DFT results

crystal	symmetry	case	method	remark	result	measured
WGe2	I4/mmm	-	GGA-PBE	-	average DOS within approximately ±0.4 eV of the Fermi level 0.287 states/eV per atom	-
NiPdGeSi	Pm	1 + 1 superlattice	r²SCAN	-	average DOS within approximately ±0.4 eV of the Fermi level 0.304 states/eV per atom	-
ordered Ta₀.₅Nb₀.₅Se₀.₅S₀.₅Te	P3m1	superlattice with a 1 + 1 repeat	rev-vdW-DF2	doubtful: the average over energy may be far from the value at the Fermi level itself, and can even change the other way	average DOS within approximately ±0.4 eV of the Fermi level 0.755 states/eV per atom	-
Ta	Im-3m	-	GGA-PBE	-	average DOS within approximately ±0.4 eV of the Fermi level 1.271 states/eV per atom; isotropically averaged Drude plasma energy 9.053 eV; (ρλ)_avg over directions 4.142 10⁻¹⁶ Ω m²	plasma energy 6.2 eV
IrPt	P-6m2	3 + 3 superlattice	GGA-PBEsol	-	average DOS within approximately ±0.4 eV of the Fermi level 1.390 states/eV per atom	-
La₆LuSc	Pmm2	superlattice with a 2 + 2 repeat	r²SCAN	-	average DOS within approximately ±0.4 eV of the Fermi level 1.558 states/eV per atom	-
S₂SeSnTeZr	P3m1	superlattice with a 1 + 1 repeat	optB88-vdW	-	average DOS within approximately ±0.4 eV of the Fermi level 0.151 states/eV per atom	-
Ir₂RuW	Pmm2	-	GGA-PBE	-	average DOS within approximately ±0.4 eV of the Fermi level 0.615 states/eV per atom	-
CHfNZr	Pm	superlattice with a 2 + 2 repeat	WC	doubtful: the k-mesh, or the interpolation on it, may be too coarse	average DOS within approximately ±0.4 eV of the Fermi level 0.267 states/eV per atom	-
CsNaAu2	P4/mmm	-	r²SCAN	-	average DOS within approximately ±0.4 eV of the Fermi level 0.073 states/eV per atom	-
As₄Mo₂TaW	Pmm2	-	r²SCAN	-	average DOS within approximately ±0.4 eV of the Fermi level 0.473 states/eV per atom	-
PbS₄SnTa₂	P3̄m1	superlattice with a 1 + 1 repeat	GGA-PBE	-	average DOS within approximately ±0.4 eV of the Fermi level 0.295 states/eV per atom	-
Au₂In₃Pd₂Sn	Pmm2	-	GGA-PBE	-	average DOS within approximately ±0.4 eV of the Fermi level 0.369 states/eV per atom	-
F₂STa	P4/mmm	-	GGA-PBE	doubtful	average DOS within approximately ±0.4 eV of the Fermi level 0.444 states/eV per atom	-
Au₂PdPt	P6̄m2	superlattice with a 1 + 1 repeat	LDA	-	average DOS within approximately ±0.4 eV of the Fermi level 0.643 states/eV per atom; Hill shear modulus 55.08 GPa; Young's modulus E in the Hill approximation 152.9 GPa; elastic stiffness constant C11 345.7 GPa; elastic stiffness constant C12 192.1 GPa; elastic stiffness constant C13 163.0 GPa	-
HfZrTi2Si2Ge2	Pm	1 + 1 superlattice	LDA	-	average DOS within approximately ±0.4 eV of the Fermi level 0.364 states/eV per atom	-
C₂HfMoN₂Zr₂	Cm	superlattice with a 1 + 1 repeat	r²SCAN	-	average DOS within approximately ±0.4 eV of the Fermi level 0.409 states/eV per atom	-
W	Im-3m	-	WC	-	average DOS within approximately ±0.4 eV of the Fermi level 0.478 states/eV per atom	-
Ge₂Si₂TaZr	C2	superlattice with a 1 + 1 repeat	RPBE	-	average DOS within approximately ±0.4 eV of the Fermi level 0.284 states/eV per atom	-
Nb2CN	R-3m	-	LDA	-	average DOS within approximately ±0.4 eV of the Fermi level 0.454 states/eV per atom	-
Si3GeSn2	Cm	-	GGA-PBEsol	-	average DOS within approximately ±0.4 eV of the Fermi level 0.132 states/eV per atom	-
ordered Hf₀.₅Zr₀.₅TiNbN₃	P3m1	superlattice with a 1 + 1 repeat	GGA-PBE	-	average DOS within approximately ±0.4 eV of the Fermi level 0.398 states/eV per atom	-
AsPtSr	P6₃/mmc	-	GGA-PBEsol	-	average DOS within approximately ±0.4 eV of the Fermi level 0.539 states/eV per atom	-
Ge₂SiTi	P4̄m2	superlattice with a 2 + 2 repeat	r²SCAN	-	average DOS within approximately ±0.4 eV of the Fermi level 0.293 states/eV per atom	-